crystal, system, theory, remark, result
a-In-Ga-O (cation ratio In:Ga = 1:1), "O atom (bonded to 2 Ga at 1.77 to 1.79 Å), quenched structure 8, no defects", r²SCAN with semicore states, such values missed their lab check; a learned potential made the glass, C_Q(¹⁷O) -5.51 MHz
a-In-Ga-O (cation ratio In:Ga = 2:1), "O atom (bonded to 2 In and 1 Ga; 3.74 Å from the defect) at interstitial H (charge +1; as a hydroxyl; nearest metals In at 2.5 Å, In at 2.6 Å, In at 2.8 Å, Ga at 2.8 Å and In at 3.1 Å)", r2SCAN, such values missed their lab check; a learned potential made the glass, C_Q(¹⁷O) 5.12 MHz; quadrupolar asymmetry parameter η_Q 0.60